DFT-r2SCAN run on amorphous InGaZnO4 (a-InGaZnO4), O atom (bonded to 2 In and 1 Ga; 1.57 Å from the defect) at interstitial H (charge -1; as a hydroxyl; nearest metals Ga at 2.3 Å, In at 2.4 Å, Ga at 2.4 Å, Ga at 2.6 Å and In at 3.0 Å) (remark: not checked against measurements; a learned potential made the glass; metals trap two of the electrons, and in HSE06 such forms are almost never as stable as charge +1; includes a lasting rearrangement of the glass; without the cell's charged background, about 0.2 eV higher per unit of positive charge; with the core hole its sign may differ) finished: O 1s binding energy shift in the initial-state approximation, relative to the O mean in the pristine film = 0.43 eV, O 1s BE shift (initial state only, same atom, defective minus pristine) = 0.43 eV
DFT-r2SCAN run on non-crystalline In–Ga–Zn oxide with [In]:[Ga]:[Zn] = 4:2:3, O atom (bonded to 3 In; 3.14 Å from the defect) at an O vacancy holding two H (charge 0; as two H on metals; the missing O was bonded to 3 In; nearest metals In at 2.0 Å, In at 2.2 Å, In at 2.3 Å, Ga at 3.0 Å and Zn at 3.1 Å) (remark: not checked against measurements; a learned potential made the glass; with the core hole its sign may differ) finished: O 1s binding energy shift in the initial-state approximation, relative to the O mean in the pristine film = -0.20 eV, O 1s BE shift (initial state only, same atom, defective minus pristine) = 0.05 eV
DFT-r2SCAN run on amorphous In-Ga-Zn oxide (In:Ga:Zn = 10:1:1), O atom (bonded to 4 In; 3.56 Å from the defect) at an O vacancy (charge 0; the missing O was bonded to 3 In; nearest metals In at 2.0 Å, In at 2.1 Å, In at 2.3 Å, In at 2.9 Å and Zn at 3.2 Å) (remark: not checked against measurements; a learned potential made the glass; it may ionize in a larger cell; with the core hole its sign may differ) finished: O 1s binding energy shift in the initial-state approximation, relative to the O mean in the pristine film = 0.40 eV, O 1s BE shift (initial state only, same atom, defective minus pristine) = 0.13 eV
DFT-r2SCAN run on non-crystalline In–Ga–Zn oxide with [In]:[Ga]:[Zn] = 2:3:1, O atom (bonded to 2 In and 1 Ga; 2.24 Å from the defect) at an O vacancy holding two H (charge 0; as two H on metals; the missing O was bonded to 2 In, 1 Ga and 1 Zn; nearest metals In at 1.8 Å, Ga at 2.1 Å, Zn at 2.4 Å, In at 2.4 Å and In at 3.4 Å) (remark: not checked against measurements; a learned potential made the glass; with the core hole its sign may differ) finished: O 1s binding energy shift in the initial-state approximation, relative to the O mean in the pristine film = -0.04 eV, O 1s BE shift (initial state only, same atom, defective minus pristine) = 0.24 eV